Computed values

Fd-3m LiZn(111) on Pbca HfO2(010) / r2SCAN+rVV10 (remark: this method failed a lab check: work of separation) / work of separation: 1.28 J/m²
La (111) on top of NiSi (011) / r2SCAN+rVV10 (remark: this method failed its lab check) / work of separation: 3.15 J/m² / work of adhesion (at most twice the metal's surface energy): 1.70 J/m² / contact angle: 0 degrees
Ni3P (110) covered by TiN (100) / r2SCAN+rVV10 / work of separation: 2.48 J/m² / shortest distance across: 1.96 Å / contact potential: -2.04 eV
Fe3Al2Si3 (001) covered by TeO3 (12-32) / r2SCAN+rVV10 / work of separation: 5.02 J/m² / shortest distance across: 1.64 Å / interface dipole: 1.03 eV
Nb3B2 (100) covered by SrNb4O6 (001) / r2SCAN+rVV10 / work of separation: 2.63 J/m² / shortest distance across: 2.02 Å / contact potential: -0.61 eV
YRh2 (110) covered by Cr (110) / r2SCAN+rVV10 / work of separation: 3.87 J/m² / shortest distance across: 2.32 Å / contact potential: 0.33 eV
Pm-3m Ti3AlC(100) on F-43m BP(110) / r2SCAN+rVV10 (remark: this method failed a lab check: work of separation) / work of separation: 2.56 J/m²
Sr3P4 (010) covered by SrS (100) / r2SCAN+rVV10 / work of separation: 0.48 J/m² / shortest distance across: 3.01 Å / interface dipole: -0.05 eV